| Formula | Symmetry | Method | Remark | Result |
|---|---|---|---|---|
| Hf2TiS4Se2 | P-3m1 | HSE06+D3(BJ) | doubtful | calculated direct gap E_g,dir 0.822 eV |
| Zr2Pd2InBi | I-42d | mBEEF | - | V/N 21.7 Å³ per atom |